Simulation summary

ZrBrClI2 in C2; HSE06+D3; ΔH_mix relative to ZrBr2I2 (C2/c) and ZrCl2I2 (C2/c): 0.128 meV per atom